{"formula": "the gas-phase reaction Si(CH3)3(OCH3) + SiCl(OSiH3)3 → SiCl(CH3)3 + Si(OCH3)(OSiH3)3", "case": "second reactant: a molecular model of a chloride; surface modeled: silica", "xc": "CCSD(T)//ωB97X-D3(BJ)", "remark": "not checked against measurements", "molar reaction enthalpy ΔrH at T = 298 K [kJ mol⁻¹]": -24.2}